Computed values

formula, space group, case, method, remark, result, measured
Ag3AuLa2, Pmm2, at 3 GPa, GGA-PBEsol, -, computed band gap 0.00 eV, -
CGe3Si6, Imm2, -, PET-OMAD-S (machine-learned potential), without LO-TO splitting, top optical phonon 535 cm-1, -
Ti2BC, Amm2, -, N12, -, computed band gap 0.00 eV, -
strontium oxide, P42/mnm, -, GGA-PBEsol, -, computed smallest direct gap 2.232 eV, "SrO (NaCl structure, Fm-3m): smallest direct gap = 5.79 eV (2 K, at X)"
Hg4BeSe4Te, Imm2, -, r2SCAN+rVV10, -, volume 27.5 Å³/atom, -
GaGeO3, P-31m, -3.6% uniaxial strain along [11-20], GGA-PBEsol, without LO-TO splitting, top optical phonon 783 cm-1, -
Ga3Cu2Sc, P6/mmm, -, r2SCAN+SOC, -, volume 15.3 Å³/atom, -
Co2CdP2, I4/mmm, +1.5% biaxial strain in the (100) plane, GGA-PBEsol, -, volume 13.2 Å³/atom, -